DFT results

rev-vdW-DF2 on r2SCAN+rVV10 geometries predicts that the reaction Ta-O + HF → Ta-F + H-O of one molecule with one Ta-O bond in Ta2O5 with an amorphous structure (at one 2.07 Å bond picked as typical, with the attacked Ta bonded to 6 O, and the leaving O to 3 Ta at angles of 106° and 106° to the bond) (remark: the same calculation in r2SCAN+rVV10 missed its lab check on reaction energies; a learned potential made the glass; other bonds change too; the search is unsure in glasses with a metal; the attacked bond doesn't fully break) has an energy of the product minus that of the free molecule plus the empty glass of 0.50 eV. PBE0-D3(BJ)//ωB97X-D3(BJ) predicts that gaseous AlMeI (name: iodo(methyl)aluminium) has an adiabatic ionisation energy of 6.77 eV. r2SCAN+rVV10 gives tetragonal (P42/nmc) HfO2 with N on 3.12% of the anion sites and compensating vacancies on 1.56% of the O sites (stress-free, Hf32O61N2 cell) (remark: the tetragonal cell is distorted, and is tetragonal only on average) an average volume per cation of 33.02 Å³. optB88-vdW//rev-vdW-DF2 gives the reaction Ti(CH3CH(CH3)O)* → Ti(CH3C(CH3)O)* + H* on Al-terminated γ-TiAl(110) (remark: the same calculation in rev-vdW-DF2 missed its lab check; the barrier may be too low, as DFT didn't follow the whole path) an E_TS − E_IS, with the adsorbed reactant as initial state of 0.85 eV. PBEsol ΔSCF on r2SCAN+rVV10 geometries predicts that an N atom (bonded to H, and to 3 Ru of the surface) of intact adsorbed NH on bare Ru(0001) (coverage 0.99 per nm²) has an E_B(N 1s) (E_F = 0, calibrated to one experimental line) of 397.88 eV. PBE0-D3(BJ) gives gaseous Pd(OAc)2 a μ of 0.18 D, a highest occupied molecular orbital (HOMO) energy of -7.47 eV, a computed frontier orbital energy gap of 5.07 eV, a zero-point energy (ZPE) of 272.5 kJ mol⁻¹, an absolute entropy at 298 K (standard state) of 418 J/(mol K) and a harmonic frequency of the mode with the highest IR intensity of 1542 cm-1. HSE06 gives In diffusing interstitially in β-silicon nitride in P63/m (path: the lowest for long-range travel along one line, charge +1) (remark: not checked against measurements) a lowest principal value of the elastic dipole difference, saddle point minus orientation-averaged ground state (positive = expansive) of -0.5 eV, an intermediate principal value of the saddle-point elastic dipole tensor relative to the orientation-averaged ground state (positive = expansive) of 0.2 eV and a highest principal value of the activation elastic dipole tensor (saddle point minus orientation-averaged ground state, positive for expansion) of 0.2 eV. r2SCAN predicts that an In atom (with a share of the trapped electrons; neighbours O at 2.17 and 2.22 Å; nearest metal Zn at 3.21 Å; 3.54 Å from the defect) at interstitial H (charge -1; as a hydroxyl; nearest metals Ga at 2.4 Å, Ga at 2.5 Å, Zn at 2.5 Å, Zn at 3.2 Å and In at 3.4 Å) in amorphous InGaZnO4 of low density (4.75 g/cm³) (remark: not checked against measurements; a learned potential made the glass; metals trap two of the electrons, and in HSE06 such forms are almost never as stable as charge +1; includes a lasting rearrangement of the glass; without the cell's charged background, about 0.2 eV higher per unit of positive charge; with the core hole its sign may differ) has an initial-state In 1s core-level shift (CLS) from the mean In binding energy in the defect-free film of -0.15 eV and an In 1s binding energy shift without final-state effects, relative to the same atom in the absence of the defect of -0.67 eV.